Simulation summary

[PBE] CrMoN2 [P3m1], +1.5% shear, axes [11-20] and [0001] (remark: doubtful): mean nearest-neighbour (NN) spacing = 2.073 Å, minimum distance from N to its nearest neighbors = 2.030 Å, distance from N to its farthest first-shell neighbor = 2.226 Å
[rev-vdW-DF2] MoHfTe4 [P-6m2], in the MoReTe4 lattice: mean nearest-neighbour (NN) spacing = 2.789 Å, mean distance d_avg of the 6 nearest atoms from the Hf site = 2.843 Å
[PBE] Li2RhPtGa4 [R-3m], biaxially strained by +2% in the (0001) plane, cell otherwise fixed: mean nearest-neighbour (NN) spacing = 2.642 Å, minimum distance from Rh to its nearest neighbors = 2.621 Å, distance from Rh to its farthest first-shell neighbor = 2.692 Å
[PBE] Ag3Cu3Al2 [Pm], in the Ag3Cu3Sn2 lattice: mean nearest-neighbour (NN) spacing = 2.717 Å, mean distance d_avg of the 12 nearest atoms from the Al site = 2.881 Å
[PBE] ordered Bi2Se0.75S0.25 [P3m1], +2.4% axial strain along [0001] at fixed cross-section: mean nearest-neighbour (NN) spacing = 3.033 Å, minimum distance from S to its nearest neighbors = 2.921 Å, distance from S to its farthest first-shell neighbor = 3.282 Å
[PBE] Sc2In2AlN5 [Imm2], +4.5% shear strain between [100] and [010]: mean nearest-neighbour (NN) spacing = 2.202 Å, minimum distance from In to its nearest neighbors = 2.263 Å, distance from In to its farthest first-shell neighbor = 2.370 Å
[r2SCAN] Mg2Hg3SeTe4 [Imm2], on the lattice of Cd2Hg3SeTe4: mean nearest-neighbour (NN) spacing = 2.770 Å, mean distance d_avg of the 4 nearest atoms from the Mg site = 2.807 Å
[PBEsol] half-Heusler IrMnSb [F-43m], +2.4% axial strain along [001] at fixed cross-section: mean nearest-neighbour (NN) spacing = 2.632 Å, minimum distance from Sb to its nearest neighbors = 2.632 Å, distance from Sb to its farthest first-shell neighbor = 2.632 Å
[PBEsol] MoVTe4, free-standing 2D crystal: mean nearest-neighbour (NN) spacing = 2.664 Å, thickness d from the bottommost to the topmost atom = 3.684 Å, lattice parameter a = 3.476 Å, b = 6.025 Å, mean distance d_avg of the 3 nearest atoms from the Te site = 2.691 Å
[PBE] M'-YTaO4, +1.6% axial strain along [100] at fixed cross-section: mean nearest-neighbour (NN) spacing = 1.998 Å, minimum distance from O to its nearest neighbors = 1.892 Å, distance from O to its farthest first-shell neighbor = 2.009 Å
[PBE] Tl2AgTiF6 [Fm-3m], biaxially strained by +1.5% in the (001) plane, cell otherwise fixed: mean nearest-neighbour (NN) spacing = 2.251 Å, minimum distance from F to its nearest neighbors = 1.912 Å, distance from F to its farthest first-shell neighbor = 1.914 Å
[PBEsol] LaNi2Zn [P63/mmc], biaxially strained by +2.4% in the (0001) plane, cell otherwise fixed: mean nearest-neighbour (NN) spacing = 2.635 Å, minimum distance from La to its nearest neighbors = 2.975 Å, distance from La to its farthest first-shell neighbor = 3.398 Å
[r2SCAN] Hf2TiSe6, free-standing 2D crystal, uniaxial strain of +2% parallel to the shortest primitive vector, no Poisson relaxation: mean nearest-neighbour (NN) spacing = 2.617 Å, thickness d from the bottommost to the topmost atom = 3.116 Å, minimum distance from Hf to its nearest neighbors = 2.640 Å, distance from Hf to its farthest first-shell neighbor = 2.682 Å
[LDA] ordered CaZr0.5Ti0.5O2S [I4mm], in the Pb2ZrTiO4S2 lattice: mean nearest-neighbour (NN) spacing = 2.132 Å, mean distance d_avg of the 4 nearest atoms from the Ca site = 2.381 Å
[PBE] Ga4AsBi3 [Amm2], in the Ga4AsSb3 lattice: mean nearest-neighbour (NN) spacing = 2.579 Å, mean distance d_avg of the 4 nearest atoms from the Bi site = 2.690 Å
[PBE+D3(BJ)] Mo3ReS6Se2 [P-6m2], +1.5% axial strain along [1-100] at fixed cross-section: mean nearest-neighbour (NN) spacing = 2.421 Å, minimum distance from Re to its nearest neighbors = 2.387 Å, distance from Re to its farthest first-shell neighbor = 2.391 Å
[PBEsol] cubic Cs3AlF6, +2% axial strain along [111] at fixed cross-section: mean nearest-neighbour (NN) spacing = 2.218 Å, minimum distance from Cs to its nearest neighbors = 2.810 Å, distance from Cs to its farthest first-shell neighbor = 3.409 Å
[LDA] Hf2W2N5 [C2/m], biaxially strained by +4.5% in the (001) plane, cell otherwise fixed: mean nearest-neighbour (NN) spacing = 2.120 Å, minimum distance from N to its nearest neighbors = 2.023 Å, distance from N to its farthest first-shell neighbor = 2.357 Å
[PBEsol] CoCu3 [R-3m], biaxially strained by -4.5% in the (11-20) plane, cell otherwise fixed: mean nearest-neighbour (NN) spacing = 2.400 Å, minimum distance from Cu to its nearest neighbors = 2.398 Å, distance from Cu to its farthest first-shell neighbor = 2.489 Å
[PBE] GeSiCSn [R3m], -3% biaxial strain in the (0001) plane, other dimensions held: mean nearest-neighbour (NN) spacing = 2.082 Å, minimum distance from Si to its nearest neighbors = 1.890 Å, distance from Si to its farthest first-shell neighbor = 1.890 Å
[PBE+D3(BJ)] 1T-HfSe2, +1.5% shear, axes [11-20] and [0001]: mean nearest-neighbour (NN) spacing = 2.665 Å, minimum distance from Hf to its nearest neighbors = 2.665 Å, distance from Hf to its farthest first-shell neighbor = 2.667 Å
[PBEsol] TlScS2 [P63/mmc], biaxially strained by +2% in the (0001) plane, cell otherwise fixed: mean nearest-neighbour (NN) spacing = 2.744 Å, minimum distance from Sc to its nearest neighbors = 2.601 Å, distance from Sc to its farthest first-shell neighbor = 2.601 Å
[LDA] TiTa3Co8 [P3m1], +1.5% axial strain along [0001] at fixed cross-section: mean nearest-neighbour (NN) spacing = 2.448 Å, minimum distance from Co to its nearest neighbors = 2.304 Å, distance from Co to its farthest first-shell neighbor = 2.356 Å
[PBEsol] PdCd3 [Pm-3m], in the ZrCd3 lattice: mean nearest-neighbour (NN) spacing = 3.071 Å, mean distance d_avg of the 12 nearest atoms from the Pd site = 3.071 Å